Calculated properties

At the DFT (r2SCAN) level, a (1 0 2)-oriented surface of SnBe2SiP4 (I-4) shows a surface energy per unit area of 1.1 J/m^2.